Crystal, Symmetry, Theory, Result
tetragonal Fe5 Ga2 Zn1, I4/mmm, r2SCAN, mean Bader atomic volume of iron 12.1 Å³; mean Bader atomic volume of zinc 12.3 Å³; mean Bader atomic volume of gallium 13.5 Å³
monoclinic Ba1 Po6 Sr5, C2/m, r2SCAN+rVV10, mean Bader atomic volume of barium 29.2 Å³; mean Bader atomic volume of strontium 21.5 Å³; mean Bader atomic volume of polonium 58.2 Å³